crystal  space group  system  functional  remark  result
TaWC2  P4/mmm  +2.4% biaxial strain in the (100) plane  GGA-PBE  doubtful  elastic strain energy 22.51 meV/atom
Ge15Si  P3m1  +1.2% biaxial strain in the (0001) plane  PET-OMAD-S (machine-learned potential)  -  elastic strain energy 2.893 meV/atom; average in-plane normal stress (+ tensile, − compressive) 1.657 GPa
PtPdSe2S2  -  sheet, +0.5% uniaxial strain along a shortest lattice vector  GGA-PBE  -  elastic strain energy 0.135 meV/atom; σ2D (uniaxial, tensile positive) 0.262 N/m
Ag2 Cd1 Sn1  P3m1  (10-10)-plane biaxial strain: +3%, cell clamped out of plane  GGA-PBE  doubtful  elastic strain energy 11.25 meV/atom
S3 Se1 Ti1 W1  P3m1  ε_biax = +1.5% in the (0001) plane  PBE+D3(BJ)  -  elastic strain energy 5.648 meV/atom; average in-plane normal stress (+ tensile, − compressive) 3.338 GPa
W2MoO9  Cmmm  +2.25% shear strain between [010] and [100]  GGA-PBEsol  -  elastic strain energy 3.404 meV/atom; shear stress component 3.210 GPa
Al2PAs  R3m  +1.2% biaxial strain in the (0001) plane  WC  -  elastic strain energy 3.275 meV/atom; average in-plane normal stress (+ tensile, − compressive) 1.995 GPa
Ga6 N5 P1  P31m  ε_biax = +0.5% in the (0001) plane  MACE-MPA-0 (machine-learned potential)  -  elastic strain energy 0.519 meV/atom; average in-plane normal stress (+ tensile, − compressive) 1.250 GPa
Mg2Cd2Zn3O7  R3m  +2.4% biaxial strain in the (0001) plane  BLYP+D3  -  elastic strain energy 8.756 meV/atom; average in-plane normal stress (+ tensile, − compressive) 4.151 GPa
La2Zr2O7  Fd-3m  +4.5% uniaxial strain along [001], other dimensions held  PET-MAD-S 1.6 (machine-learned potential)  -  elastic strain energy 22.58 meV/atom; uniaxial normal stress (compression negative) 10.87 GPa
Au2 Ni1 O4  I41/a  (001)-plane biaxial strain: +1%, cell clamped out of plane  MACE-MPA-0 (machine-learned potential)  doubtful: it relaxed to a cell whose proportions differ from the given one's by over 8%  elastic strain energy 2.317 meV/atom; average in-plane normal stress (+ tensile, − compressive) 2.959 GPa
B2 N1 P1  P3m1  under uniaxial strain of +3% in the [0001] direction, other dimensions fixed  GGA-PBEsol  -  elastic strain energy 15.10 meV/atom; uniaxial normal stress (compression negative) 17.91 GPa
orthorhombic ZnSiN2  -  +2.25% shear deformation between [010] and [001]  SevenNet-0 (machine-learned potential)  -  elastic strain energy 1.708 meV/atom; shear stress component 2.291 GPa
Ga1 In1 N3 Sc1  Imm2  ε_biax = -1.2% in the (001) plane  GGA-PBEsol  -  elastic strain energy 2.126 meV/atom; average in-plane normal stress (+ tensile, − compressive) -2.030 GPa
tetragonal perovskite BaTiO3  -  +2.4% strain applied along the [001] axis  rigid-ion Morse (force field)  doubtful  elastic strain energy 2.860 meV/atom; uniaxial normal stress (compression negative) 2.899 GPa
ordered Zr0.25Hf0.75O2  C222  ε_biax = +1% in the (010) plane  GGA-PBEsol  -  elastic strain energy 2.351 meV/atom; average in-plane normal stress (+ tensile, − compressive) 2.870 GPa
WMoN2  R3  -1.2% biaxial strain in the (11-20) plane  MACE-MPA-0 (machine-learned potential)  -  elastic strain energy 7.686 meV/atom; average in-plane normal stress (+ tensile, − compressive) -10.45 GPa
Ag1 I1  Fm-3m  (001)-plane biaxial strain: +1.6%, cell clamped out of plane  PBE+D3  -  elastic strain energy 4.025 meV/atom; average in-plane normal stress (+ tensile, − compressive) 1.325 GPa
Ge7 Ni7 Pd1 Si1  Pm  ε_biax = -1.6% in the (001) plane  SevenNet-l3i5 (machine-learned potential)  -  elastic strain energy 2.809 meV/atom; average in-plane normal stress (+ tensile, − compressive) -2.036 GPa
Au1 Mg1 Pd6  P4/mmm  (110)-plane biaxial strain: +4.5%, cell clamped out of plane  PET-OMAD-S (machine-learned potential)  -  elastic strain energy 60.90 meV/atom; average in-plane normal stress (+ tensile, − compressive) 12.80 GPa
vacancy-ordered double perovskite Cs2PtCl6  Fm-3m  -0.75% biaxial strain in the (001) plane  CHGNet 0.3.0 (machine-learned potential)  -  elastic strain energy 0.159 meV/atom; average in-plane normal stress (+ tensile, − compressive) -0.109 GPa
C1 Ge5 Si2  P3m1  -3% strain applied along the [11-20] axis  DFT-LDA  -  elastic strain energy 8.234 meV/atom; uniaxial normal stress (compression negative) -4.758 GPa
Au1 Cu1 La2 Se4  Pma2  (001)-plane biaxial strain: -3.6%, cell clamped out of plane  MACE-MPA-0 (machine-learned potential)  -  elastic strain energy 23.30 meV/atom; average in-plane normal stress (+ tensile, − compressive) -4.467 GPa
Co1 Fe6 Pt1  P4/mmm  ε_biax = +2% in the (001) plane  EAM (force field)  -  elastic strain energy 6.313 meV/atom; average in-plane normal stress (+ tensile, − compressive) 4.384 GPa
Al2 As2 Ga1 P1  I-4m2  ε_biax = +3% in the (001) plane  PBE+D3(BJ)  -  elastic strain energy 13.35 meV/atom; average in-plane normal stress (+ tensile, − compressive) 3.147 GPa
ordered Ge0.25Si0.75O2  C2  ε_biax = -1.5% in the (001) plane  SevenNet-0+D3(BJ) (machine-learned potential)  -  elastic strain energy 1.238 meV/atom; average in-plane normal stress (+ tensile, − compressive) -0.964 GPa
ordered Hf0.25Ti0.75O2  C2/m  +2.4% shear deformation between [001] and [010]  CHGNet 0.3.0+D3(BJ) (machine-learned potential)  -  elastic strain energy 1.760 meV/atom; shear stress component 2.129 GPa
ordered In0.5Ga0.5As0.5Sb0.5  Pmm2  ε_biax = -2.4% in the (100) plane  PBE+D3  -  elastic strain energy 11.15 meV/atom; average in-plane normal stress (+ tensile, − compressive) -2.526 GPa
ordered Mo0.75W0.25S1.25Se0.75  P3m1  (0001)-plane biaxial strain: +1.6%, cell clamped out of plane  PBE+D3(BJ)  -  elastic strain energy 7.179 meV/atom; average in-plane normal stress (+ tensile, − compressive) 4.021 GPa
A15 Mo3Si  Pm-3n  -3% biaxial strain in the (110) plane, other dimensions held  GGA-PBE  -  elastic strain energy 52.64 meV/atom; average in-plane normal stress (+ tensile, − compressive) -20.30 GPa
Co1 Ni2 Ru1 Si8  Cmmm  ε_biax = +0.75% in the (001) plane  GFN1-xTB (tight binding)  -  elastic strain energy 0.666 meV/atom; average in-plane normal stress (+ tensile, − compressive) 0.915 GPa
bcc Fe  -  +1.2% strain applied along the [001] axis  PET-OMat-S (machine-learned potential)  -  elastic strain energy 0.726 meV/atom; uniaxial normal stress (compression negative) 1.717 GPa